Calculated properties

Formula & Space group & Case & Functional & Remark & Np↑ − Np↓ in the atom's PAW sphere [electrons] \\
\hline
α-alumina & R3̄c, rhombohedral & aluminum-site zirconium neighboring aluminum-site carbon, charge +1, spin 1/2, about C3 symmetry, nucleus: O with 2 Al at 1.77 to 1.80 Å and 1 Zr at 2.00 Å, 2.66 Å from the atom with the most spin, mean of 3 alike & DFT-HSE06 & this charge is never the stable one & 0.012 \\
monoclinic hafnium oxide & - & hafnium-site strontium neighboring oxygen-site nitrogen, charge +2, spin 1/2, on the O site with 3 Hf at a mean 2.08 Å, about C1 symmetry, nucleus: O with 4 Hf at 2.09 to 2.28 Å, 2.43 Å from the atom with the most spin & DFT-HSE06 & - & 0.015 \\
aluminum nitride (AlN) & - & aluminum-site magnesium neighboring aluminum-site magnesium, charge -1, spin 1/2, about Cs symmetry, nucleus: N with 4 Al at 1.88 to 1.90 Å, 2.94 Å from the atom with the most spin, mean of 2 alike & DFT-HSE06 & - & 0.019 \\
monoclinic zirconia & - & zirconium-site titanium neighboring oxygen-site carbon, charge -1, spin 1/2, on the O site with 4 Zr at a mean 2.21 Å, about C1 symmetry, nucleus: O with 3 Zr at 2.10 to 2.23 Å and 1 Ti at 2.42 Å, 2.66 Å from the atom with the most spin & DFT-HSE06 & this charge is never the stable one & 0.018 \\